Computed values

r²SCAN gives I substituting for S (site 1 of 3) in TaMoS3Se in P3m1 (1 in 12) (remark: doubtful: it includes the strain energy of another functional's geometry) a substitutional energy of 0.5 eV.
GGA-PBEsol gives substitutional Sn on the Al site in antiperovskite AlCLa3 (1 out of 8) a substitutional energy of -1.7 eV.
GGA-PBE predicts that Zn substituting for In in Y3In2N5 in R-3m (1 in 6) has a substitutional energy of 1.3 eV.
PBE+D3(BJ) predicts that substitutional Se on the S site (site 1 of 2) in rhombohedral tungsten disulphide (1 out of 24) has a substitutional energy of 0.6 eV.
PET-OMat-S (machine-learned potential) gives S substituting for P (site 4 of 5) in B6P5As in Cm (1 in 15) a substitutional energy of 1.3 eV.
DFT-LDA gives substitutional In on the Sn site in cubic perovskite barium tin oxide (1 out of 8) (remark: doubtful: it includes the strain energy of another functional's geometry) a substitutional energy of 2.2 eV.
GGA-PBE gives substitutional Si on the Sb site in As2In3Sb in P3m1 (1 out of 4) (remark: doubtful: it includes the strain energy of another functional's geometry) a substitutional energy of 0.9 eV.
PET-MAD-S 1.6+D3(BJ) (machine-learned potential) predicts that Si substituting for P (site 4 of 5) in In6P5As in P1 (1 in 10) has a substitutional energy of 1.7 eV.
r²SCAN predicts that substitutional Nb on the Hf site in scheelite hafnium germanate (1 out of 4) has a substitutional energy of 3.6 eV.
r2SCAN+rVV10 gives substitutional Cl on the O site (site 5 of 5) in Ag2Nb4O11 in R3c (1 out of 22) (remark: doubtful: it includes the strain energy of another functional's geometry) a substitutional energy of 4.1 eV.
DFT-LDA predicts that substitutional Cd on the Al site in AlGa2InO6 in R3 (1 out of 4) (remark: doubtful: it includes the strain energy of another functional's geometry) has a substitutional energy of 7.4 eV.
GGA-PBEsol predicts that substitutional Ga on the Ni site in hexagonal nickel(II) telluride (+0.5% biaxial strain in the (0001) plane, 1/16 doping) has a substitutional energy of 0.8 eV.
DFT-LDA predicts that Sb substituting for S in HfSTe in P-6m2 (1 in 8) (remark: doubtful: it includes the strain energy of another functional's geometry) has a substitutional energy of 2.2 eV.
GGA-PBE predicts that Mg substituting for Si (site 1 of 8) in Ge2Si4C in Cm (1 in 16) (remark: doubtful: it includes the strain energy of another functional's geometry) has a substitutional energy of 1.8 eV.
GGA-PBEsol predicts that substitutional In on the Ti site in Mg2O6SiTi in R3 (1 out of 4) (remark: doubtful) has a substitutional energy of 7.0 eV.
GGA-PBEsol predicts that Cl substituting for O in Cr2O3 in R-3c (1 in 24) has a substitutional energy of 4.8 eV.